Cu3In3SiSe8 (P-4, no. 81)
functional: r²SCAN
κ_lat along the a axis at 300 K from the phonon Boltzmann equation in r2SCAN: 4.09 W/mK
lattice thermal conductivity along the b axis at 300 K (BTE, r2SCAN): 4.09 W/mK
κ_L,c(300 K) from DFT (r2SCAN) + phonon BTE: 4.31 W/mK
κ-weighted median phonon MFP (r2SCAN, BTE, 300 K): 160.9 nm
average lattice thermal conductivity κ_L at 300 K without isotope scattering (Boltzmann transport equation, r2SCAN): 4.18 W/mK
Γ_4ph/Γ_total of heat-carrying phonons at 300 K (r2SCAN, BTE): 12.3 %

CCl2F2 (100) surface (Fdd2, no. 43)
functional: r2SCAN+rVV10
γ_surf: 0.10 J/m2

LiInSiO4 olivine
functional: Meep, on r2SCAN with the gap of HSE06
metalens zone efficiency at 633 nm: 14 %

NaPb4S5 (Immm, no. 71)
functional: G₀W₀@r2SCAN
G0W0/r2SCAN relative band narrowing at E_F: -2 %
occupied bandwidth from G₀W₀ on top of r²SCAN: 4.89 eV
Z(E_F) from r2SCAN-based G0W0: 0.669

pyrochlore La2Hf2O7 (331) surface
functional: r²SCAN
γ_surf: 1.32 J/m2

Ni8Ge (I4/mmm, no. 139)
functional: r2SCAN+rVV10
hyperbolic window width ΔE: 0.00 eV
C*: 4
perceptual lightness L*: 85
redness (a*): -1
CIELAB yellow-blue coordinate b*: 4
lowest principal plasma energy: 5.37 eV

Be2Pb2AsP3 (C2)
functional: BSE on r2SCAN
linear dichroism in Be K-edge XAS: 1.61 Mb
BSE core-exciton binding energy of the first Be K-edge peak: -0.9 eV

CrTi2O5 (P-1), temperature: 600
functional: HSE06
fraction of the scattering of heat-carrying phonons arising from four-phonon (4ph) processes in an HSE06 Boltzmann transport calculation at 600 K: 6.7 %
cutoff MFP giving half of the total lattice thermal conductivity at 600 K by the BTE with the HSE06 hybrid functional: 21.9 nm

Ag2CdSiTe4 (I-4)
functional: r2SCAN with independent particles and HSE06's gap, where absorption reaches 1 per μm
optical absorption edge taken at α = 1 μm⁻¹: 1.71 eV

Sr2CuCoN2 (Pmmm)
functional: Boltzmann equation in r2SCAN
r2SCAN average phonon linewidth-to-frequency ratio at 300 K: 1.1 %

MgNiBr4 (C2/m, no. 12)
functional: r2SCAN+rVV10
formation energy: -1.19 eV atom⁻¹

pyrite-type CdO2
functional: HSE06
computed smallest direct gap: 3.19 eV

Zn3Al2Te6 (R3, no. 146)
functional: r2SCAN+rVV10
κ_lat along the a axis at 300 K from the phonon Boltzmann equation in r2SCAN: 4.63 W/mK
lattice thermal conductivity along the b axis at 300 K (BTE, r2SCAN): 4.63 W/mK
κ_L,c(300 K) from DFT (r2SCAN) + phonon BTE: 4.95 W/mK
κ-weighted median phonon MFP (r2SCAN, BTE, 300 K): 121.3 nm
average lattice thermal conductivity κ_L at 300 K without isotope scattering (Boltzmann transport equation, r2SCAN): 4.82 W/mK
Γ_4ph/Γ_total of heat-carrying phonons at 300 K (r2SCAN, BTE): 8.7 %

Re2N (P-31m, no. 162)
functional: r²SCAN
volume per atom: 11.8 Å³/atom

IrAs2 (P-1)
functional: r2SCAN+D4
current spin polarization P (majority minus minority): 0.00 %
rms Fermi velocity: 4.74 10⁵ m/s
min. plasma freq. over all directions: 1.93 eV
ħω_p (max): 3.10 eV
ρλ: 40.5 10⁻¹⁶ Ω m²
resistivity times electron mean free path along the axis where the product is smallest: 27.3 10⁻¹⁶ Ω m²

orthorhombic LiInS2
functional: r²SCAN
shear modulus: 18 GPa
Young's modulus E: 46 GPa